Calculated properties

Task: estimate the PET-OMat-S (machine-learned potential) result for Pt6PbAl (P4/mmm) (remark: without LO-TO splitting).
Answer: top optical phonon 238 cm-1